Within r²SCAN, TiTaCrRh (space group P4mm, no. 99) is found to have an average interband dielectric loss factor ε″ over the 800–2500 nm band of 56.

ZrNiZn (space group P-62m, no. 189) was studied in r²SCAN, where its average interband dielectric loss factor ε″ over the 800–2500 nm band equals 34.

MoPt2Ge3 (space group Pmc2_1, no. 26) was studied in r²SCAN, where its average interband dielectric loss factor ε″ over the 800–2500 nm band equals 16.

Within r²SCAN+rVV10, BaLa4Sb5 (space group Immm, no. 71) is found to have an average interband dielectric loss factor ε″ over the 800–2500 nm band of 9.3.

Within r²SCAN, V6Mo5Sb (space group Immm) is found to have an average interband dielectric loss factor ε″ over the 800–2500 nm band of 62.

SrAuZn2Sn (space group I4mm, no. 107) was studied in r²SCAN, where its average interband dielectric loss factor ε″ over the 800–2500 nm band equals 16.

Within r²SCAN, Ti10Si3Sb3 (space group P-62m, no. 189) is found to have an average interband dielectric loss factor ε″ over the 800–2500 nm band of 36.

TiNbSe4 (space group C2/m, no. 12) was studied in r²SCAN+rVV10, where its average interband dielectric loss factor ε″ over the 800–2500 nm band equals 14.

Within r²SCAN, CrAg8 (space group I4/mmm, no. 139) is found to have an average interband dielectric loss factor ε″ over the 800–2500 nm band of 45.

Y3ZnAl3Ge2 (space group P-62m, no. 189) was studied in r²SCAN, where its average interband dielectric loss factor ε″ over the 800–2500 nm band equals 25.

Within r²SCAN, Zr4InC2Bi (space group P-6m2, no. 187) is found to have an average interband dielectric loss factor ε″ over the 800–2500 nm band of 33.

Within r²SCAN, ScHf5Zr3 (space group P6_3/mcm, no. 193) is found to have an average interband dielectric loss factor ε″ over the 800–2500 nm band of 44.

Within r²SCAN+rVV10, Sr2CaAg3Bi4 (space group P-4m2, no. 115) is found to have an average interband dielectric loss factor ε″ over the 800–2500 nm band of 8.7.

VFeNi2 (space group P4/mmm) was studied in r²SCAN, where its average interband dielectric loss factor ε″ over the 800–2500 nm band equals 41.

MgAu5Zn (space group P4/mmm) was studied in r²SCAN, where its average interband dielectric loss factor ε″ over the 800–2500 nm band equals 30.

Within r²SCAN, Sc6Ru5Ir (space group Immm) is found to have an average interband dielectric loss factor ε″ over the 800–2500 nm band of 7.1.